Mg3HgO4 (P4/mmm)
functional: PBEsol
minimum optical phonon frequency ω_min at the Γ point (imaginary modes negative): -117.9 1/cm

LaAlSeS (Pm), under biaxial strain of +1.6% in the (001) plane
functional: PET-OMAD-S (machine-learned potential)
minimum optical phonon frequency ω_min at the Γ point (imaginary modes negative): 89.55 1/cm

MoSTe (Cm), -1.5% uniaxial strain along [010]
functional: r2SCAN+D3(BJ)
minimum optical phonon frequency ω_min at the Γ point (imaginary modes negative): 81.57 1/cm

Cu2In (C2/c), (010)-plane biaxial strain: +2.4%, cell clamped out of plane
functional: CHGNet 0.3.0 (machine-learned potential)
minimum optical phonon frequency ω_min at the Γ point (imaginary modes negative): -33.55 1/cm